Simulation summary

Formula	Space group	Case	Functional	Remark	Result
In5AlAs6	P-1	neutral In vacancy (site 1 of 3), 36-atom cell, from the pure elements	PET-OMAD-S (machine-learned potential)	-	formation energy 1.0 eV
Co3Si	Cmcm	(110)-oriented surface, 14.2 Å film	HSE06	doubtful: the cells may be in different spin or electronic states, so their differences needn't come from the stated change	WF 4.2 eV
SrRuCuO5	C2/c	-	r²SCAN	-	near-Fermi-level density of states (DOS, window half-width ≈ 0.4 eV) 0.652 states/eV per atom
Ni2Ge	P63/mmc	Mo substituting for Ge, 8.33% Mo	HSE06	-	near-Fermi-level density of states (DOS, window half-width ≈ 0.4 eV) 0.381 states/eV per atom